Simulation summary

HSE06 gives C on O's site near the interface of amorphous HfO2 on amorphous In3GaZn2O8 (2.5 Å into the amorphous In3GaZn2O8 from interface 1) (remark: one site in one model; one charge is only metastable; the glass itself may hold the carrier; includes a wider rearrangement of the stack; its depth differs with its charge; this method missed its lab check) a transition level above valence band of amorphous In3GaZn2O8 (+6/+4) of 2.56 eV, a transition level above valence band of amorphous In3GaZn2O8 (+4/+2) of 2.61 eV and a transition level above valence band of amorphous In3GaZn2O8 (+2/-2) of 2.94 eV. ωB97M-V/C-PCM//B3LYP-D4 gives acid hydrolysis of the Si–O bond in Si(OH)<sub>3</sub>-OTi(OH)<sub>3</sub> (titanium silicate cluster model) with H<sub>3</sub>O⁺ in aqueous solution (plus 3 explicit H2O, etchant conc. 1 M, proceeding associatively) (remark: this method missed its lab check; the metal has fewer neighbors than in many solids, so may react far more easily than its film; the metal may hold too few waters; forms with a further bridge, which can be much lower, were left out) a Gibbs energy barrier at 25 °C (largest rise from the reactants or any minimum reached first) of 52.5 kJ/mol and a log10 of the Eyring rate per bond in s⁻¹ (25 °C, 1 mol/L of etchant) of 3.6. RPBE predicts that Si at the [-111] Σ13 (431) symmetric tilt grain boundary in fcc Cu (one solute per 0.98 nm² of boundary area) (remark: the same calculation in r2SCAN missed its lab check) has a segregation energy from a substitutional site in bulk Cu (negative if bound) (most stable site) of -0.36 eV. transition-state theory on PBEsol with r2SCAN+rVV10's prefactor predicts that Bi/GaN(10-10) (single adatom, bare surface) (remark: the same calculation in r2SCAN+rVV10 missed its lab check on barriers) has a rate per path of hopping in the second easiest direction (25 °C) of 7.4e-12 s⁻¹, a rate per path of hopping in the second easiest direction (100 °C) of 5.3e-07 s⁻¹, a rate per path of hopping in the second easiest direction (250 °C) of 0.18 s⁻¹ and a rate per path of hopping in the second easiest direction (400 °C) of 210 s⁻¹. r2SCAN ΔSCF predicts that In on Zn's site next to Na on Zn's site in wurtzite ZnO [P63mc] (charge 0, atom: Na with 4 O at 2.15 to 2.21 Å, part of the defect) (remark: such values missed their lab check, which had only other elements) has a core-level Na 1s binding-energy shift (relative to Na on Zn's site at charge -1) of 0.44 eV, an initial-state part of the Na 1s shift (relative to Na on Zn's site at charge -1) of 0.45 eV and a final-state (screening) part of the Na 1s shift (relative to Na on Zn's site at charge -1) of -0.01 eV. binary-encounter-Bethe (BEB) theory on Hartree-Fock orbitals with an ωB97M-V threshold gives gaseous GaMe2(SH) (name: dimethyl(sulfanyl)gallium) (remark: this method missed its lab check) a peak total electron-impact ionization cross section of 12.8 Å². rev-vdW-DF2 predicts that atomic O adsorbed as a layer on the Al-terminated (100) face of RuAl (5.6 O atoms per nm²) (remark: this method missed its lab check on pure metals) has a mean adsorption energy per O atom (O taken from gaseous H2O minus H2, negative if exothermic) of -1.17 eV. transition-state theory with Eckart tunneling on ωB97M-V//ωB97X-D3(BJ) gives the insertion reaction Si(CH<sub>3</sub>)<sub>4</sub> + GeH<sub>2</sub> → CH<sub>3</sub>GeH<sub>2</sub>Si(CH<sub>3</sub>)<sub>2</sub>CH<sub>3</sub> in the gas phase (remark: this method missed its lab check on rates; may be far slower at low pressure) a log10 of the rate constant in cm³ molecule⁻¹ s⁻¹ (100 °C, high-pressure limit) of -24.6, a log10 of the rate constant in cm³ molecule⁻¹ s⁻¹ (200 °C, high-pressure limit) of -22.3, a log10 of the rate constant in cm³ molecule⁻¹ s⁻¹ (300 °C, high-pressure limit) of -20.8 and a log10 of the rate constant in cm³ molecule⁻¹ s⁻¹ (400 °C, high-pressure limit) of -19.7.